Calculated properties

Crystal & Space group & Case & Theory & Remark & Result \\
\hline
alpha-alumina & - & Mg$_{\mathrm{Al}}$–Hf$_{\mathrm{Al}}$ complex, charge -1, spin 1/2, about C3 symmetry, nucleus: Al with 6 O at 1.86 to 1.99 Å, 3.73 Å from the atom with the most spin & DD-PBE0 on HSE06 geometries & - & ²⁷Al nuclear quadrupole coupling constant (NQCC) 2.76 MHz; site spin magnetisation (Voronoi-cell integration) 0.012 electrons \\
amorphous In-Zn-O with In:Zn = 2:1 & - & O atom (neighbours Zn at 1.97 Å (which has 4 O), In at 2.09 Å (3 O), In at 2.31 Å (6 O), In at 2.40 Å (5 O); 3.37 Å from the defect) at an O vacancy with one H 2.7 Å away (charge 0; as H on metal; the missing O was bonded to 3 In; the metals nearest to the vacant site are In at 1.7 Å, Zn at 2.4 Å, In at 2.5 Å, Zn at 2.5 Å and Zn at 3.2 Å) & LAK on r2SCAN geometries & a learned potential made the glass; the structure isn't a minimum in HSE06; it may ionize in a larger cell; this form is never the stable one in HSE06 & s contribution to the local spin moment in the PAW sphere 0.003 electrons; p spin population ρ$_p$ inside the atom's PAW sphere 0.066 electrons \\
rhombohedral BaTiO3 & R3m & interstitial N & DD-RSH-CAM & a lower state may be missing; an unsure finite-size correction; this method missed its lab check & (5+/3+) level relative to the valence band maximum 1.48 eV; (5+/3+) level's depth below the conduction band minimum 3.71 eV \\
reaction Ni(iPr-amd)2* → Ni(iPr-amd)* + iPr-amd* on Al/Ni-terminated NiAl(110) precovered with 7.3 CH3 per nm² & - & 1.64 nm² cell, iPr-amd: N,N'-diisopropylacetamidinate & rev-vdW-DF2 & this method missed its lab check on clean surfaces' barriers; the barrier may be too high, as the path starts above the reactants' lowest state; only an estimate, as no saddle converged & activation energy from the adsorbed reactant 2.70 eV; transition-state energy relative to the gas-phase reactant 1.64 eV \\
zinc- and germanium-codoped wurtzite GaN, with 16.7% and 16.7% of cation sites occupied, respectively & - & cell relaxed to zero stress, single Ga$_{32}$Zn$_8$Ge$_8$N$_{48}$ SQS, lowest-energy polarization inversion path found with no imposed uniformity, 48 f.u. & r2SCAN+rVV10 & - & volume per cation at the transition state 23.18 Å^3; c/a ratio at the transition state 1.649; computed electronic band gap (at the transition state) 1.17 eV \\
hydroxylated α-cristobalite SiO$_2$(101) (single silanols, 4.9 OH/nm²) & - & reaction O-Ta(OEt)4* + H2O → O-Ta(OH)(OEt)3* + EtOH (co-reactant's ligand exchange; following O-H* + Ta(OEt)5 → O-Ta(OEt)4* + EtOH; the grafted Ta is bonded to one O and one OH of the surface), computational cell spanning 1.63 nm^2 & r2SCAN+rVV10 & this method missed its lab check on barriers & barrier height ΔE‡ referenced to the adsorbed reactant state 0.32 eV; E(TS) − E(separated reactants) -0.57 eV; reverse activation energy relative to the adsorbed products 0.04 eV \\
gaseous Si(nBu)F2 & - & name: butyldifluorosilicon & G0W0@ωB97X-D3(BJ)//ωB97X-D3(BJ) & not checked against measurements & IE of occupied level 7, numbered from the top with degenerate levels merged 13.6 eV; IE of occupied level 8, numbered from the top with degenerate levels merged 14.5 eV; IE of occupied level 9, numbered from the top with degenerate levels merged 15.2 eV; IE of occupied level 10, numbered from the top with degenerate levels merged 15.3 eV; IE of occupied level 11, numbered from the top with degenerate levels merged 15.4 eV; IE of occupied level 12, numbered from the top with degenerate levels merged 15.4 eV \\
bare Cu(111) surface & - & N atom (in C4H12N2Ti; bonded to 2 C and Ti; one of 2 alike) of the adsorbed product of the step Ti(NMe2)3* → Ti(NMe2)2* + NMe2* (earlier: Ti(NMe2)4 dissociates at its bond to NMe2), areal coverage of 1.14 per square nanometer & RPBE ΔSCF on r2SCAN+rVV10 geometries & its lab check passed, but had no case like this; the product may have lower forms; the hole is probably overscreened in this small cell & BE(N 1s) relative to the Fermi edge with single-line experimental calibration 398.09 eV \\
titanium nitride & No. 225 & Rh diffusion via vacancies, Ti-site substitutional–vacancy pair, vacancy also on the Ti site & RPBE on r2SCAN geometries & the same calculation in r2SCAN missed its lab check & E$_a$ for diffusion at constant c$_v$ 2.26 eV \\
amorphous In-Zn-O with In:Zn = 5:1 & - & O atom (bonded to 3 In; 2.65 Å from the defect) at an O vacancy holding one H (charge +1; as H on metal; the missing O was bonded to 3 In; nearest metals In at 1.9 Å, In at 2.0 Å, In at 2.1 Å, Zn at 3.5 Å and In at 3.5 Å) & DFT (r2SCAN) & not checked against measurements; a learned potential made the glass; without the cell's charged background, about 0.2 eV higher per unit of positive charge; with the core hole its sign may differ & initial-state O 1s core-level binding energy shift relative to the O average in the defect-free film -0.47 eV; defect-induced initial-state shift in the O 1s binding energy of the same atom -0.04 eV \\
vacant Si site near the boundary between Si$_2$N$_2$O and a Si(001) substrate & - & 7.8 Å into the Si from interface 1, Si coordination 4 & hybrid DFT (HSE06) & one site in one model; a nearby site is lower; a lower state of another sort isn't counted; this method missed its lab check & (+1/0) charge transition level above the Si VBM 0.04 eV; (+1/0) charge transition level below the CBM of Si 1.08 eV; defect level (+1/0) above E$_V$ of a-Si$_2$N$_2$O 1.52 eV; separation between the amorphous Si$_2$N$_2$O conduction-band edge and the +1/0 trap level, E$_C$ − E$_t$ 3.49 eV; (0/-1) charge transition level above the Si VBM 0.77 eV; (0/-1) charge transition level below the CBM of Si 0.36 eV \\
amorphous mixed oxide of indium, gallium and zinc in the atomic proportions 1:4:1 & - & Ga atom (bonded to 4 O; 3.95 Å from the defect) at interstitial H (charge -1; as a hydroxyl; nearest metals Zn at 2.3 Å, Ga at 2.3 Å, In at 2.5 Å, Ga at 2.8 Å and Ga at 3.0 Å) & LAK on r2SCAN geometries & such values missed their lab check; a learned potential made the glass; metals trap two of the electrons, and in HSE06 such forms are almost never as stable as charge +1; the sign means little, as η is near 1 & nuclear quadrupole coupling constant C_Q of ⁷¹Ga -9.3 MHz \\
bare Pd(111) & - & surface Pd atom (bonded to 9 Pd, and to W of the adsorbate; 0.1 Å above the adsorbate-free surface's top heavy atom; one of 2 alike) beside the adsorbed product of the step WCl5 → WCl4* + Cl*, coverage 0.95 per nm² & r2SCAN on r2SCAN+rVV10 geometries & the product may have lower forms & Bader charge on Pd in the ground state 0.01 e; Bader charge on Pd in the core-hole state, including the charge of the hole 0.22 e; CLS_max − CLS_min for Pd 3d5/2 over like atoms (initial state) 0.09 eV \\
amorphous In-Ga oxide (In:Ga = 1:1) & - & In atom (bonded to 5 O; 2.70 Å from the defect) at interstitial H (charge -1; as a hydroxyl; nearest metals Ga at 2.4 Å, In at 2.7 Å, In at 2.8 Å, Ga at 3.0 Å and Ga at 3.1 Å) & DFT (r2SCAN) & such values missed their lab check, which had only other elements; a learned potential made the glass; it may ionize in a larger cell; metals trap two of the electrons, and in HSE06 such forms are almost never as stable as charge +1 & ¹¹⁵In C_Q 255 MHz; η$_Q$ 0.81 \\
4H-SiC & P63mc & Ta on C's site, 4H polytype, quasi-cubic (k) C site, charge +3, Ta relaxed off the site, like an interstitial beside a vacancy & DFT (PBEsol) & from a small supercell, whose images affect the defect strongly & distance r(Ta–Si) to the 3rd nearest of the Si atoms adjacent to Ta or to its site before relaxation 2.36 Å; Ta–Si stretching force constant for the 3rd nearest Si among the neighbors of Ta and of its initial site 16.8 eV/Å²; interatomic distance between Ta and the 4th nearest of the silicon atoms neighboring it or its starting position 3.10 Å; Ta–Si stretching force constant for the 4th nearest Si among the neighbors of Ta and of its initial site 0.4 eV/Å² \\
surface-bound CH$_3$ on the (100) facet of rhodium & - & periodic surface cell of 1.16 square nanometres & rev-vdW-DF2 & a forced packing, past saturation & average E$_{ads}$ at 11.2 adsorbates/nm², negative for exothermic adsorption -1.64 eV \\
initially bare β-Si3N4(10-10), then modified (2 N replaced by 3 O: 3.0 per nm²) & - & recoil ejection of SiO3 from the surface, kick along the outward normal to the group SiO3 as a whole with ligands that it shared with its neighbours, which has 1 Si-N and 3 O-Si bonds to the surface and whose Si lies 1.04 Å below the highest atom, 1.32 nm² cell at 0 K & r2SCAN molecular dynamics & not checked against measurements; a weaker kick sends it skimming sideways, and might free it in the end; the threshold for a recoil of one of its atoms alone could be quite different & energy threshold for recoil-induced ejection (E$_{thr}$) 25.9 eV; threshold recoil energy as a multiple of the removal energy without relaxation 1.43 \\
amorphous In-Ga-Zn oxide (In:Ga:Zn = 2:1:3) & - & O atom (neighbours Zn at 1.83 Å (which has 3 O), Zn at 1.96 Å (4 O), Zn at 2.02 Å (4 O), In at 2.40 Å (6 O); 2.82 Å from the defect) at an O vacancy (charge +2; the missing O was bonded to 1 Ga and 3 Zn; nearest metals Zn at 2.2 Å, Ga at 2.2 Å, Zn at 2.2 Å, Zn at 2.6 Å and Ga at 3.2 Å) & LAK ΔSCF on r2SCAN geometries & not checked against measurements; a learned potential made the glass; includes a lasting rearrangement of the glass; without the cell's charged background, about 0.2 eV higher per unit of positive charge & ΔBE(O 1s) relative to the O mean in the defect-free film 0.66 eV \\
GeO2 & P42/mnm & (100) surface, rutile-type structure, 17.7 Å slab, relaxed in the 1×1 cell, cut between atomic planes 0.50 Å apart, with O outermost on both sides, for the outermost O atom & DFT (r2SCAN) & - & atomic displacement along the outward surface normal from the bulk-truncated position 0.11 Å; in-plane displacement from the bulk position 0.25 Å; Bader charge -1.16 e; nearest O–Ge separation 1.814 Å \\
gas-phase protolysis MoHCp(CO)3 + CH3OH → MoH(CH3O)(CO)3 + CpH & - & - & ωB97M-V//ωB97X-D3(BJ) (ωB97X-V for some structures) & - & ratio of the Eckart tunneling-corrected to the uncorrected rate constant for the highest TS at 100 °C 1; ratio of the Eckart tunneling-corrected to the uncorrected rate constant for the highest TS at 200 °C 1; ratio of the Eckart tunneling-corrected to the uncorrected rate constant for the highest TS at 300 °C 1; ratio of the Eckart tunneling-corrected to the uncorrected rate constant for the highest TS at 400 °C 1 \\
rhodium silicide & No. 62 & Ni diffusion via vacancies, Rh-substitutional, in a pair with V_Rh, axes chosen so that c > a > b, rich limits at Δμ$_i$ = 0 or zero vacancy formation energy, whichever is reached first, without other compounds & DFT (r2SCAN) & this method missed its lab check; diffusion in real samples may be far faster & activation energy of diffusion with equilibrium vacancies, Rh-rich 5.60 eV; activation energy of diffusion with equilibrium vacancies, Si-rich 3.91 eV \\
amorphous HfO$_2$ with a surface OH density of 6.7 nm⁻² & - & C atom (bonded to 2 H, N and C) of intact adsorbed HNEtMe, areal coverage of 0.84 per square nanometer & r2SCAN on r2SCAN+rVV10 geometries & one small patch, and a learned potential made the glass & Bader charge on C in the ground state 0.38 e; Bader charge on C in the core-hole state, including the charge of the hole -0.77 e; core-hole-induced increase in the adsorbate's Bader electron count (overestimates CT) 0.11 \\
aq. reaction producing Cd(OH)$_2$(H$_2$O)$_2$ + SeH$_2$ from H$_2$O + Cd(OH)(SeH)(H$_2$O)$_2$ & - & pure water as a continuum only, non-dissociated solutes at 1 mol/L & ωB97M-V/C-PCM//B3LYP-D4 & checked against only a few measurements & ΔG$_{rxn}$ at 25 °C 93.1 kJ mol⁻¹ \\
loss of one H atom from adsorbed CH$_3$CH(CH$_3$)OH to the Mo(110) surface, leaving CH$_3$CH(CH$_2$)OH* and H*, at a (CH$_3$)$_3$CN precoverage of 2.9 per nm² & - & periodic surface cell of 1.75 square nanometres & RPBE//rev-vdW-DF2 & the clean surface's cell may differ in width & change in apparent activation energy relative to the clean surface, both measured from the gas phase 1.23 eV \\